1. GeMo$_2$Si$_7$W$_2$ (P4mm), under biaxial strain of +1.2% in the (001) plane: r2SCAN meta-GGA lattice strain Δd/d$_0$ of the (001) planes -0.400 %
2. O$_6$PbSn$_5$ (P4mm), under biaxial strain of -1.5% in the (001) plane: rev-vdW-DF2 lattice strain Δd/d$_0$ of the (001) planes 1.577 %
3. Ge$_2$Pt$_2$Th (P4/nmm), under biaxial strain of +1% in the (001) plane: r2SCAN meta-GGA lattice strain Δd/d$_0$ of the (001) planes -1.222 %
4. AsClMn$_2$ (P4mm), under biaxial strain of +1.2% in the (001) plane: rev-vdW-DF2 lattice strain Δd/d$_0$ of the (001) planes -1.493 %
5. HfNb$_2$O$_8$Zr (P$\bar{4}$m2), under biaxial strain of -1.5% in the (001) plane: DFT (PBE) lattice strain Δd/d$_0$ of the (001) planes 0.850 %
6. CoFe$_6$Ni$_5$ (P4/mmm), under biaxial strain of +3% in the (001) plane: DFT (PBEsol) lattice strain Δd/d$_0$ of the (001) planes -3.495 %
7. CaLa2S4 (I-42d), -2% biaxial strain in the (001) plane: DFT (PBEsol) lattice strain Δd/d$_0$ of the (001) planes 1.390 %
8. MnO$_2$ (manganese dioxide) (P4$_2$nm), under biaxial strain of +1.5% in the (001) plane: r2SCAN meta-GGA lattice strain Δd/d$_0$ of the (001) planes -1.025 %
9. Co2Pt3Si10 (I4/mmm), -1.2% biaxial strain in the (001) plane: r2SCAN meta-GGA lattice strain Δd/d$_0$ of the (001) planes 1.550 %
10. Al$_4$AsP$_3$ (I$\bar{4}$2m), under biaxial strain of +1% in the (001) plane: DFT (PBEsol) lattice strain Δd/d$_0$ of the (001) planes -1.047 %
11. O$_2$PbSn (P4mm), under biaxial strain of +3.6% in the (001) plane: rev-vdW-DF2 lattice strain Δd/d$_0$ of the (001) planes -4.291 %
12. CuSe$_2$Tl (I$\bar{4}$2d), under biaxial strain of +0.75% in the (001) plane: DFT (PBEsol) lattice strain Δd/d$_0$ of the (001) planes -1.021 %
13. AlN$_2$Ni$_6$Tl (P4/mmm), under biaxial strain of +2.25% in the (001) plane: DFT (PBEsol) lattice strain Δd/d$_0$ of the (001) planes -2.089 %
14. Co$_4$Fe$_5$Pd (P4/mmm), under biaxial strain of +2% in the (001) plane: DFT (PBE) lattice strain Δd/d$_0$ of the (001) planes -2.719 %
15. chalcopyrite silver indium selenide, under biaxial strain of -2% in the (001) plane: DFT (PBEsol) lattice strain Δd/d$_0$ of the (001) planes 2.979 %
16. W8CoNiSi2 (P422), -1.5% biaxial strain in the (001) plane: DFT (PBEsol) lattice strain Δd/d$_0$ of the (001) planes 1.220 %
17. P-copper tungsten sulfide, under biaxial strain of -1.5% in the (001) plane: PBE+D3(BJ) lattice strain Δd/d$_0$ of the (001) planes 0.898 %
18. GeO$_2$Sn (P4/nmm), under biaxial strain of +3% in the (001) plane: rev-vdW-DF2 lattice strain Δd/d$_0$ of the (001) planes -1.772 %
19. Ge$_2$Ni$_{11}$Te$_4$ (P4mm), under biaxial strain of +2% in the (001) plane: rVV10 lattice strain Δd/d$_0$ of the (001) planes -2.750 %
20. O$_8$TiZr$_3$ (I$\bar{4}$2m), under biaxial strain of +1.5% in the (001) plane: DFT (PBE) lattice strain Δd/d$_0$ of the (001) planes -0.925 %
21. ZrTiO$_4$ (zirconium titanate) (I$\bar{4}$m2), under biaxial strain of -1% in the (001) plane: DFT (PBEsol) lattice strain Δd/d$_0$ of the (001) planes 1.406 %
22. HfO$_6$SnSr$_2$ (I4/m), under biaxial strain of +3% in the (001) plane: DFT (PBEsol) lattice strain Δd/d$_0$ of the (001) planes -1.611 %
23. N$_7$Nb$_4$Ta$_3$ (I4/mmm), under biaxial strain of -1% in the (001) plane: DFT (PBE) lattice strain Δd/d$_0$ of the (001) planes 0.780 %
24. chalcopyrite silver aluminum telluride, under biaxial strain of +2.25% in the (001) plane: DFT (PBE) lattice strain Δd/d$_0$ of the (001) planes -2.974 %
25. AlInP$_2$ (P$\bar{4}$m2), under biaxial strain of +1% in the (001) plane: DFT (PBE) lattice strain Δd/d$_0$ of the (001) planes -1.045 %
26. tetragonal tungsten disilicide (I4/mmm), under biaxial strain of -3.6% in the (001) plane: DFT (PBEsol) lattice strain Δd/d$_0$ of the (001) planes 1.552 %
27. tetragonal PbTiO3 (P4mm), -1% biaxial strain in the (001) plane: DFT (PBE) lattice strain Δd/d$_0$ of the (001) planes 1.968 %
28. Hg$_3$Te$_4$Zn (P$\bar{4}$m2), under biaxial strain of -1.2% in the (001) plane: DFT-LDA lattice strain Δd/d$_0$ of the (001) planes 1.600 %
29. Co$_3$Fe$_{13}$ (P4/mmm), under biaxial strain of -1.5% in the (001) plane: DFT (PBE) lattice strain Δd/d$_0$ of the (001) planes 1.808 %
30. NbO$_6$RuSr$_2$ (I4/m), under biaxial strain of -0.8% in the (001) plane: DFT (PBEsol) lattice strain Δd/d$_0$ of the (001) planes 0.577 %
31. Cu$_3$O$_8$Sn$_5$ (P4mm), under biaxial strain of -2.25% in the (001) plane: rev-vdW-DF2 lattice strain Δd/d$_0$ of the (001) planes 2.283 %
32. CaHf$_2$O$_6$Sr (I$\bar{4}$2m), under biaxial strain of -3.6% in the (001) plane: r2SCAN meta-GGA lattice strain Δd/d$_0$ of the (001) planes 1.962 %